{"compound": "Pd9Cu2Sn", "space_group": "#123", "method": "r2SCAN", "Drude plasma energy ħΩ_p [eV]": 3.62, "Fermi velocity vF (rms) [×10⁵ m/s]": 2.91, "ρλ [×10⁻¹⁶ Ω m²]": 13.6, "lowest Drude plasma frequency [eV]": 3.06, "largest principal plasma frequency [eV]": 3.87, "ρ0λ along the best axis [×10⁻¹⁶ Ω m²]": 11.8}
{"compound": "NbFeRh6", "space_group": "#123", "method": "r2SCAN", "Drude plasma energy ħΩ_p [eV]": 5.17, "Fermi velocity vF (rms) [×10⁵ m/s]": 4.80, "ρλ [×10⁻¹⁶ Ω m²]": 9.51, "lowest Drude plasma frequency [eV]": 4.88, "largest principal plasma frequency [eV]": 5.31, "ρ0λ along the best axis [×10⁻¹⁶ Ω m²]": 9.19}
{"compound": "Y3Cu", "space_group": "#62", "method": "r2SCAN", "Drude plasma energy ħΩ_p [eV]": 1.43, "Fermi velocity vF (rms) [×10⁵ m/s]": 1.39, "ρλ [×10⁻¹⁶ Ω m²]": 36.1, "lowest Drude plasma frequency [eV]": 1.22, "largest principal plasma frequency [eV]": 1.56, "ρ0λ along the best axis [×10⁻¹⁶ Ω m²]": 31.5}
{"compound": "VW8", "space_group": "I4/mmm", "method": "r2SCAN", "Drude plasma energy ħΩ_p [eV]": 6.75, "Fermi velocity vF (rms) [×10⁵ m/s]": 8.71, "ρλ [×10⁻¹⁶ Ω m²]": 9.90, "lowest Drude plasma frequency [eV]": 6.69, "largest principal plasma frequency [eV]": 6.87, "ρ0λ along the best axis [×10⁻¹⁶ Ω m²]": 9.52}